Computed values

Compound & Space group & Case & Theory & Remark & Atomic volume [Å³ per atom] \\
\hline
PtPdNi2 & I4/mmm & - & GGA-PBE & - & 13 \\
trigonal In4 S1 Se1 Te2 & #156 & under biaxial strain of -1.5% in the (0001) plane & CHGNet 0.3.0+D3(BJ) (machine-learned potential) & doubtful: it relaxed to a cell whose proportions differ from the given one's by over 8% & 31 \\
trigonal Cd1 Mg1 O3 Zn1 & #156 & - & PBE+D3 & - & 14 \\
monoclinic Co2 P3 Sr1 & #14 & - & GGA-PBE & - & 18 \\